coincidence interface of Mo(110) with N-terminated TiN(111), 14:13 surface unit cells, twist angle 0.8°, in-plane strain in TiN of 0.2% and -2.7% | r2SCAN+rVV10 (remark: not checked against measurements; an idealized interface) | work of separation for cleavage within the Mo, with its interfacial layer left attached: 6.50 J m⁻²